Computed values

PBEsol ΔSCF on r2SCAN+rVV10 geometries run on silanol-terminated SiO₂ (α-cristobalite, (101) face) with 4.9 single ≡Si–OH sites per nm², C atom (in C10H18HfNO; bonded to H, O and 2 C) of the adsorbed product of the step O-Hf(C5H5)(NMe2)2* + iPrOH → O-Hf(C5H5)(NMe2)(OiPr)* + HNMe2 (earlier: HfCp(NMe2)3 binds at O-H and loses NMe2 as HNMe2), surface coverage 0.61 nm⁻² (remark: its lab check passed, but had no case like this; the product may have lower forms) finished: C 1s binding energy (referenced to the vacuum level of the adsorbate-free surface, calibrated to one measured line) = 291.89 eV